DFT results

According to r2SCAN, AgBa2Ni2 (Immm, orthorhombic) has a L* value of 76, an a* of -1, a CIE b* of -1 and a CIELAB chroma of 2.
According to r2SCAN, GeTiW (Pnma, orthorhombic) has a L* value of 78, an a* of 0.00, a CIE b* of 4 and a CIELAB chroma of 4.
According to r2SCAN, AgScSnZn (Pmmm, orthorhombic) has a L* value of 79, an a* of -1, a CIE b* of 3 and a CIELAB chroma of 3.
According to r2SCAN, Ge2Pd8Se (C2/m, monoclinic) has a L* value of 78, an a* of 2, a CIE b* of 4 and a CIELAB chroma of 4.
At the r2SCAN+U level, TiO (titanium monoxide) (P-6m2, hexagonal) shows a L* value of 79, an a* of -2, a CIE b* of 0.00 and a CIELAB chroma of 2.
At the r2SCAN+rVV10 level, La2Sb4Sn (P-4m2, tetragonal) shows a L* value of 72, an a* of 0.00, a CIE b* of -5 and a CIELAB chroma of 5.
According to r2SCAN, MoTaVW (F-43m, cubic) has a L* value of 79, an a* of -2, a CIE b* of 0.00 and a CIELAB chroma of 2.
According to r2SCAN, Zr5Rh3 (P63/mcm) has a L* value of 80, an a* of 2, a CIE b* of 5 and a CIELAB chroma of 5.
At the r2SCAN level, AgRh2Sc4 (R-3m, rhombohedral) shows a L* value of 72, an a* of 4, a CIE b* of 7 and a CIELAB chroma of 8.
According to r2SCAN, CoGa5Y3 (P-62m, hexagonal) has a L* value of 77, an a* of 2, a CIE b* of 2 and a CIELAB chroma of 3.
According to r2SCAN, AgCu4Sm (F-43m, cubic) has a L* value of 81, an a* of -3, a CIE b* of 6 and a CIELAB chroma of 6.
According to r2SCAN+rVV10, Pd3Sb4Sr2Y (P-4m2, tetragonal) has a L* value of 66, an a* of 0.00, a CIE b* of -6 and a CIELAB chroma of 6.
According to r2SCAN, Al7Cr (Fm-3m, cubic) has a L* value of 90, an a* of -2, a CIE b* of 4 and a CIELAB chroma of 4.
At the r2SCAN level, AuPSn2 (R-3m, rhombohedral) shows a L* value of 89, an a* of 2, a CIE b* of -1 and a CIELAB chroma of 2.
According to r2SCAN, Ir2Pt (P-3m1, trigonal) has a L* value of 89, an a* of 1, a CIE b* of 2 and a CIELAB chroma of 2.
At the r2SCAN level, In2Sn2Sr (P-3m1, trigonal) shows a L* value of 81, an a* of -3, a CIE b* of -3 and a CIELAB chroma of 4.